DFT results

clean (100) surface of germanium with p(2×2) ordering of buckled dimers, surface Ge atom (bonded to 3 Ge, and to W of the adsorbate; 0.5 Å below the adsorbate-free surface's top heavy atom) beside intact adsorbed WF6, coverage 0.78 per nm² by PBEsol ΔSCF on r²SCAN+rVV10 geometries (remark: its lab check passed, but had no case like this; partly dissociated, with a bond stretched by over 18%; a 3p hole stands in for the 3d one) -> core-level Ge 3d5/2 binding energy (from the vacuum level of the adsorbate-free surface, calibrated to one measured line) 33.61 eV, core-level Ge 3d5/2 binding-energy shift (relative to the substrate's own line) -0.21 eV